Calculated properties

compound; symmetry; system; method; remark; result; lab value
Ca2AuSi3; Fmmm, orthorhombic; -; r²SCAN; -; magnetization M 0.0 μB/atom; -
La2HfSi2O8F2; P-1, triclinic; -; PBE0; -; "calculated direct band gap 7.68 eV; ρ 4.84 g cm⁻³; ΔE vs. competing phases 53 meV per atom"; -
ZnBe4Te5; R3m, rhombohedral; -; r²SCAN; -; "ρ 5.16 g cm⁻³; ΔE vs. competing phases 19 meV per atom; cohesion energy 3.27 eV atom⁻¹"; -
Ca2ScSbN4; P4_122, tetragonal; -; r2SCAN+rVV10; -; V/N 13 Å³/atom; -
Li4CdGe2Te2Se5; Cc, monoclinic; -; an optimally tuned hybrid with spin-orbit coupling; -; calculated bandgap energy 2.9 eV; -
germanium arsenide (GeAs); C2/m, monoclinic; -; r²SCAN; -; "ρ 4.51 g cm⁻³; ΔE vs. competing phases 5 meV per atom; cohesion energy 3.43 eV atom⁻¹"; density 5.37 g/cm³ (SiAs type, directly measured density)
TlBa6Ru2Nb3O18; P-3m1, trigonal; -; r2SCAN+rVV10; -; "ρ 6.70 g cm⁻³; ΔE vs. competing phases 54 meV per atom; cohesion energy 6.06 eV atom⁻¹"; -
potassium tetrafluoroaluminate (KAlF4); P4/mbm, tetragonal; -; r2SCAN+rVV10; -; "energy gain upon hole self-trapping 2.09 eV; self-trapped hole level depth 4.69 eV; hole polaron hopping barrier 0.42 eV"; -
GaAl6Sb7; I-4m2, tetragonal; -; r2SCAN+rVV10; -; magnetization M 0.0 μB/atom; -
NaHfTaV2Ge2O; P4/nmm, tetragonal; -; r²SCAN; -; V/N 16 Å³/atom; -
C49 TiSi2; Cmcm; -; RPBE; −0.72 eV on another face; DFT-RPBE adsorption energy E_ads of O -1.06 eV; -
chalcopyrite copper gallium sulfide; I-42d, tetragonal; (110) facet; r2SCAN+rVV10; -; VBM depth below vacuum 5.5 eV; -
Li3Ge; Fm-3m, cubic; -; r²SCAN; -; formation energy -0.3 eV atom⁻¹; -
RbTaMoSe2S2; Pmm2, orthorhombic; -; r2SCAN+rVV10; -; magnetization M 0.0 μB/atom; -
C14 Laves phase MgZn2; -; (10-11) facet; r²SCAN; -; E_surf 1.0 J/m^2; -
K2Pd3Se4; Fmmm, orthorhombic; neutral V_Se; r²SCAN; -; total magnetic moment change ΔM upon vacancy formation 0.00 Bohr magnetons; -